Computed values

Crystal & Space group & Functional & Formation energy [eV/atom] \\
\hline
orthorhombic ScZr$_{2}$Fe$_{4}$Ge$_{4}$ & Immm & r2SCAN & -0.50 \\
Fe3Pd5 & P4/mmm & r2SCAN & -0.15 \\
Zr6GeAs3P2 & C2/m & r2SCAN & -1.30 \\
tetragonal Pd$_{8}$Al$_{17}$Si$_{4}$ & I4$_{1}$/a & r2SCAN & -0.45 \\